Calculated properties

Fe2CoAuN in P4/mmm / r²SCAN / magnetic moment: 1.44 μB/atom
Au2AgSc3 in No. 164 / r²SCAN / wavelength (dip in reflectance): 510 nm / reflectance (dip in reflectance): 26 %
Er2CI2 in No. 164 / r2SCAN+rVV10 (remark: 4f levels left out) / theoretical band gap: 0.69 eV
YZr2Ag in P4mm / r²SCAN / site moments (Y): 0.18 μB
Hf2MgRb2O6 in No. 148 / r²SCAN / theoretical least direct gap: 4.68 eV / theoretical band gap with spin-orbit coupling: 4.63 eV
Ti2PS in No. 160 / r²SCAN / interband ε2 (3 eV): 9.3 / interband ε2 (5 eV): 8.5
BaPdAl9 in P63/mmc / r²SCAN / unscreened plasma energy of free electrons: 4.11 eV / least unscreened plasma energy over polarisations: 3.69 eV / lowest plasmon: 13.21 eV / plasmonic quality −ε1/ε2 at 633 nm: 0.34 / sunlight absorbed by an opaque piece: 31 % / daylight through a 10 nm film: 12 %
Sn2AsSe in No. 141 / r2SCAN+rVV10 / electrons per atom (filled shells, Sn 5s): 1.7 / band centre from the Fermi level (filled shells, Sn 5s): -6.41 eV / electrons per atom (filled shells, Sn 5p): 1.9 / electrons per atom (filled shells, As 4s): 1.7 / band centre from the Fermi level (filled shells, As 4s): -10.96 eV / electrons per atom (filled shells, As 4p): 3.6
Co2Mg3O7 in No. 36 / r2SCAN+U shifted to the HSE06 gap / refractive index at long wavelengths: 2.77 / electronic permittivity: 7.68 / refractive index at 589 nm: 3.60 / birefringence at long wavelengths: 0.064 / birefringence at 589 nm: 0.367 / onset of direct absorption at 1 per μm: 1.80 eV
MgAg3Sn2 in Cmcm / r²SCAN / states at the Fermi level per eV per atom of its element (Ag 4d): 0.041 / states at the Fermi level per eV per atom of its element (Sn 5s): 0.075 / states at the Fermi level per eV per atom of its element (Sn 5p): 0.46
Ba2CuZn in P63/mmc / r2SCAN+rVV10 / bulk modulus: 14 GPa
TaMnS4 in No. 10 / r2SCAN+rVV10 / elastic constant (C11): 125 GPa / elastic constant (C12): 20.7 GPa / elastic constant (C13): 10.3 GPa / elastic constant (C22): 124 GPa / elastic constant (C23): 10.2 GPa / elastic constant (C33): 40.7 GPa
Zr4SbN2S in No. 187 / r²SCAN / quadrupole coupling size (N): 0.042 MHz / highest NQR line (N): 0.032 MHz / field gradient Vzz (S): 2.70 ×10²¹ V/m² / field gradient's asymmetry (S): 0.00 / quadrupole coupling size (S): 4.53 MHz / highest NQR line (S): 2.26 MHz
AgPt5Ba12 in No. 12 / r2SCAN+rVV10 / formation energy: -0.58 eV/atom
Sn2Pt7YP2 in No. 139 / r²SCAN / shear modulus: 49.7 GPa / Young's modulus: 134 GPa / Poisson ratio: 0.35 / density: 12.7 g/cm³ / hydrostatic bulk modulus: 147 GPa / universal anisotropy index: 1.4
Ga2PdTm in No. 63 / r²SCAN / reflectance (450 nm): 49 % / reflectance (550 nm): 53 % / reflectance (633 nm): 54 % / reflectance (650 nm): 55 %